Computed values

The band of the Hf-O stretch of OH bonded to Hf (the lower in wavenumber of 2 such; one mode per cell) at the reacting site after the step Hf-O-H* + SiCl4 → Hf-O-SiCl3* + HCl (earlier: HfCl4 binds at O-H and loses Cl as HCl, then H2O replaces the grafted group's Cl with OH, releasing HCl (three times)) on OH-terminated α-cristobalite SiO₂(101) with 4.9 single Si-OH groups per nm² (1.6 nm² surface cell) was studied in rev-vdW-DF2 (remark: the product may have lower forms), where its mean length of the stretching bonds equals 2.022 Å.
Within PBEsol, the band of the Si-H stretch of SiH bonded to three Si (one mode per cell) at the reacting site after the step SiH2* → SiH* + H* (bridging neighbouring atoms of two dimers in one row (Si and Ge)) on (2×1)-reconstructed Si(001) with all other surface sites left bare (2.4 nm² surface cell) (remark: the product may have lower forms) is found to have a mean length of the stretching bonds of 1.507 Å.
The band of the antisymmetric N-H stretch of weakly hydrogen-bonded NH2 bonded to Si (3 modes per cell) at the reacting site before the step N-H* + Si(nPr)Cl3 → N-Si(nPr)Cl2* + HCl on β-Si₃N₄(0001) covered with NH₂ (6.0 nm⁻²) and NH (6.0 nm⁻²) (1.5 nm² surface cell) was studied in PBEsol, where its mean length of the stretching bonds equals 1.023 Å.